Simulation summary

amorphous HfO2 with 6.7 OH per nm², Hf atom (in C6H16HfN2; bonded to 2 N, and to 3 O of the surface) of the adsorbed product of the step O-H* + O-Hf(NEtMe)3* → (O)2Hf(NEtMe)2* + HNEtMe (earlier: Hf(NEtMe)4 binds at O-H and loses NEtMe as HNEtMe), coverage 0.84 per nm² by HSE06 ΔSCF on r²SCAN+rVV10 geometries (remark: not checked against measurements; one small patch, and a learned potential made the glass; the product may have lower forms; less sure for a transition metal in a compound) → core-level Hf 4f7/2 binding-energy shift (relative to Hf bonded to 4 N in gaseous Hf(NEtMe)4) 0.05 eV